formula	symmetry	case	method	remark	result	measured
InI	Cmcm	-	GGA-PBEsol	doubtful	mean electronic relative permittivity 11.25; long-wavelength refractive index (mean over directions) 3.355	electronic permittivity = 7.7
MoSe2	-	sheet, two layers, turned 180°, Se over Se	HSE06@PBE	-	ionization potential 5.46 eV	-